Simulation summary

* SnCa2O2S2 (C2/m), T = 300 K: r2SCAN lattice thermal conductivity within one 100 nm grain (a) 2.5 W/(m K), lattice thermal conductivity within one 100 nm grain (b) 4.0 W/(m K), lattice thermal conductivity within one 100 nm grain (c) 2.2 W/(m K)